DFT results

At the r²SCAN+rVV10 level, the (100) surface of Co3B (Pnma) (7.6 Å film) shows an average DOS within approximately ±0.2 eV of the Fermi level of 0.740 states/eV per atom, a spin polarization near EF of -51.56 % and a largest single-site spin moment (m_max) of 1.903 Bohr magnetons.

According to r2SCAN meta-GGA, a (010) slab of monoclinic K2BF6 (Cm, #8) (5.2 Å film) has an average DOS within approximately ±0.2 eV of the Fermi level of 0.620 states/eV per atom.

According to HSE03, the (110) surface of Ni4AgAl5 (P4/mmm) (6.1 Å film) has an average DOS within approximately ±0.2 eV of the Fermi level of 0.357 states/eV per atom.

At the DFT (PBEsol) level, a (10-11) slab of hexagonal ZrCo6Si6 (P6/mmm, #191) (7.3 Å film) shows an average DOS within approximately ±0.2 eV of the Fermi level of 0.759 states/eV per atom.